Simulation summary

formula, case, theory, remark, result
bare RuAl(110), "ordered monolayer of the thiol C11H25NS (R-SH → RS* + ½ H2, R = 11-aminoundecyl)", BEEF-vdW on rev-vdW-DF2 geometries, "not checked against measurements; r2SCAN+rVV10's magnetism here may be an artefact; a small difference, which magnifies errors", "reaction energy per added molecule (on going from 3.19 to 3.99 per nm², negative if favourable) -3.0 eV; reaction energy per added molecule (on going from 3.99 to 5.32 per nm², negative if favourable) -1.3 eV"
bare Nb(110) substrate, "ordered monolayer of the amine C4H11N (R-NH2 → RNH2*, R = butyl)", optB88-vdW on rev-vdW-DF2 geometries, "not checked against measurements; a small difference, which magnifies errors", "reaction energy per added molecule (on going from 3.72 to 4.34 per nm², negative if favourable) -1.3 eV; reaction energy per added molecule (on going from 4.34 to 5.21 per nm², negative if favourable) -0.6 eV"
bare TiN(100), "ordered monolayer of the alkyne C20H38 (R-C≡CH → RCC* + ½ H2, R = octadecyl)", r2SCAN+rVV10 on rev-vdW-DF2 geometries, "not checked against measurements; a small difference, which magnifies errors", "reaction energy per added molecule (on going from 3.20 to 3.74 per nm², negative if favourable) -1.8 eV; reaction energy per added molecule (on going from 3.74 to 4.48 per nm², negative if favourable) -1.8 eV"
bare rutile SnO2(110), "ordered monolayer of the alcohol C12H26O (R-OH → RO* + H*, R = dodecyl, H* on a surface anion)", rev-vdW-DF2, "not checked against measurements; sensitive to the slab's thickness; a small difference, which magnifies errors; at one density or more, protons moved, so the layer isn't quite the equation's product", "reaction energy per added molecule (on going from 3.11 to 4.66 per nm², negative if favourable) -1.6 eV"